Calculated properties

Task: estimate the HSE06+D3 result for C20H16Br2 in P-1 (pressurized to 3 GPa).
Answer: electron effective mass 1.31 electron masses

Q: What does GGA-PBEsol give for NiMn3 in I4/mmm?
A: The lattice constant a is 3.500 Å, the lattice constant c is 13.85 Å, the density is 8.750 g/cm³ and the mean distance to the nearest neighbour is 2.443 Å.

Task: estimate the GGA-PBEsol result for CsPH in P1.
Answer: lowest optical phonon at the zone centre (negative if imaginary) 51.65 cm⁻¹

Task: estimate the WC result for GaCu3CdMg in P63mc.
Answer: formation energy -0.21 eV per atom

Q: What does r2SCAN+rVV10 give for WNb2TaSe8 in Imm2?
A: The density of states within about 0.4 eV of the Fermi level is 0.567 states/eV per atom.

Task: estimate the SevenNet-l3i5 (machine-learned potential) result for Mo4Cr7HfV2Ta2 in I-42m.
Answer: formation energy -0.01 eV per atom

Task: estimate the r²SCAN result for Ga4In3Sb4As3 in R3m.
Answer: formation energy -0.25 eV per atom

Q: What does DFT-LDA give for Cr3Pd in Pm-3n?
A: The density of states within about 0.2 eV of the Fermi level is 1.478 states/eV per atom.

Q: What does r²SCAN give for ZrTa2Ti3Ge2Si in Amm2?
A: The volume is 16.6 Å³ per atom.

Q: What does rVV10 give for C10H16N2S2 in P-1 (pressurized to 1 GPa)?
A: The volume is 9.2 Å³ per atom.

Task: estimate the MACE-MPA-0 (machine-learned potential) result for Pd7Ge4 in Imm2.
Answer: formation energy -0.48 eV per atom

Task: estimate the r²SCAN result for Sc2InSe in R-3m (+3% uniaxial strain along [11-20], other dimensions held).
Answer: mean distance to the nearest neighbour 2.780 Å, shortest distance from In to its first shell of neighbours 3.033 Å and longest distance from In to its first shell of neighbours 3.067 Å

Task: estimate the r²SCAN result for PtNi in R-3m (spins alternating (11-20) planes) (remark: doubtful: it includes the strain energy of another functional's geometry).
Answer: energy relative to the ferromagnetic start 132.2 meV per Ni atom

Task: estimate the SevenNet-0 (machine-learned potential) result for ordered Cd0.125Mg0.875S0.75Se0.25 in P3m1 (+1% isotropic strain within the (0001) plane).
Answer: energy relative to the unstrained cell 1.432 meV/atom and mean in-plane stress, positive in tension 0.925 GPa

Q: What does r2SCAN+rVV10 give for FeSbO4 in I41md (-2.4% isotropic strain within the (001) plane) (remark: doubtful: the result may have an error that comes from the set-up or the analysis)?
A: The largest spin moment on one atom is 3.976 μB.

Q: What does SOGGA11 give for Ni2YGe2 in P4/nmm?
A: The formation energy is -0.83 eV per atom.

Q: What does evGW0@r2SCAN give for SbN9 in R-3 (pressurized to 0.5 GPa)?
A: The calculated smallest direct gap is 5.140 eV and the median energy of the optical transitions is 8.189 eV.

Experimentally, unstrained InGaO3 (β-Ga2O3 type, C2/m) has a band gap of 3.3 eV (approximate).
Task: estimate the M06-HF result for hexagonal InGaO3 in P63/mmc (+2.25% shear strain between [1-100] and [0001]).
Answer: calculated smallest direct gap 11.68 eV

Task: estimate the LAK result for cubic NbKO3 (pressurized to 4 GPa) (remark: doubtful).
Answer: electron effective mass 0.43 electron masses

Task: estimate the optB88-vdW result for SnCuPd2 in P4/mmm.
Answer: formation energy -0.35 eV per atom

Task: estimate the GGA-PBEsol result for Cr2Nb2VN5 in Imm2.
Answer: magnetic moment 0.46 μB per atom

Measurements on BiOF (P4/nmm) find a band gap of 3.4 eV.
Task: estimate the HSE06+D3 result for BiOF in P3m1 (remark: doubtful: it relaxed to a cell whose proportions differ from the given one's by over 8%).
Answer: calculated band gap 2.85 eV

Task: estimate the GGA-PBEsol result for ordered La2GeS0.5Se0.5 in Cmmm.
Answer: volume 27.6 Å³ per atom

Task: estimate the DFT-LDA result for C2H2N6O4 in P21/c (pressurized to 4 GPa).
Answer: calculated smallest direct gap 2.801 eV